## Au<sub>9</sub>Sn [C2/m]
r²SCAN results
mean Bader charge (Au): -0.10 e
mean Bader charge (Sn): 0.87 e